Computed values

InGaZnO4 with an amorphous structure, Zn atom (neighbours O at 1.98, 2.03, 2.04 and 2.14 Å; H at 1.71 Å; nearest metal Ga at 2.84 Å; 1.71 Å from the defect) at interstitial H (charge -1; as H on metal; nearest metals Zn at 1.7 Å, Ga at 1.8 Å, Zn at 2.7 Å, Ga at 2.9 Å and Zn at 3.0 Å); r2SCAN (remark: not checked against measurements; a learned potential made the glass; usually not the lowest form at this charge; without the cell's charged background, about 0.2 eV higher per unit of positive charge; with the core hole its sign may differ); initial-state Zn 1s binding energy relative to the average for zinc in the defect-free film 0.17 eV; Zn 1s binding energy shift without final-state effects, relative to the same atom in the absence of the defect -0.14 eV
the reaction Ni(iPr-amd)2* → Ni(CH3CH(CH3)NC(CH3)NC(CH3)CH3)(iPr-amd)* + H* on Ni-terminated δ-Ni2Si(100) (axes b < a < c), iPr-amd: N,N'-diisopropylacetamidinate; harmonic transition-state theory on RPBE//rev-vdW-DF2 (remark: the barrier may be too low, as DFT didn't follow the whole path); log10 kb (s⁻¹ per site, unit coverages) at 300 °C 0.1; log10 of the reactive sticking probability at 300 °C -19.6
reaction HF + Si2H6 → SiH2F(SiH3) + H2 in aqueous solution, in pure water, 1 M undissociated molecules, continuum solvation only; LC-ωPBE-D3(BJ)/SMD//B3LYP-D4 (remark: checked against only a few measurements; the continuum hydrates HF too weakly); Gibbs free energy of reaction at 25 °C -75.5 kJ mol⁻¹
the gas-phase reaction Lu(OMe)3 → LuH(OMe)2 + HCHO; transition-state theory on PBE0-D3(BJ) (remark: not checked against measurements; the saddle lies below the separated products); log10 of the high-pressure-limit rate constant in s⁻¹ at 200 °C -10.9; log10 of the high-pressure-limit rate constant in s⁻¹ at 300 °C -5.8; log10 of the high-pressure-limit rate constant in s⁻¹ at 400 °C -2.3
gaseous SnMe(OH)2, name: dihydroxo(methyl)tin; ωB97M-V without VV10//ωB97X-D3(BJ) (remark: not checked against measurements); mean static electronic polarizability volume α′ 9.82 Å³
isolated system of one neutral titanium atom and one neutral selenium atom, lowest potential curve found, separated-atom asymptote set to zero; scalar-relativistic LDA (remark: not checked against measurements); interatomic potential at 1.2 Å 43.16 eV; interatomic potential at 1.3 Å 26.95 eV; interatomic potential at 1.4 Å 15.67 eV; interatomic potential at 1.5 Å 7.758 eV; interatomic potential at 1.6 Å 2.530 eV; interatomic potential at 1.8 Å -3.223 eV
monoclinic P21/c Hf0.5Zr0.5O2, on a (101) polar-phase template at +2% epitaxial strain, in its own energetically favored orientation, one Hf16Zr16O64 quasirandom configuration; LDA (remark: not checked against measurements); shortest pseudocubic lattice parameter 4.971 Å; intermediate-length cell edge in the pseudocubic setting 5.046 Å; pseudocubic long-axis length 5.097 Å
gas-phase addition Mo((CH3)3CN)2(N(CH3)2)2 + NH3 → Mo((CH3)3CNH)((CH3)3CN)(N(CH3)2)2(NH2); transition-state theory with Eckart tunneling on ωB97M-V//ωB97X-D3(BJ) (remark: not checked against measurements; may be far slower at low pressure); log10 k at 100 °C (high-pressure limit, k in cm³ molecule⁻¹ s⁻¹) -29.4; log10 k at 200 °C (high-pressure limit, k in cm³ molecule⁻¹ s⁻¹) -26.5; log10 k at 300 °C (high-pressure limit, k in cm³ molecule⁻¹ s⁻¹) -24.4; log10 k at 400 °C (high-pressure limit, k in cm³ molecule⁻¹ s⁻¹) -22.9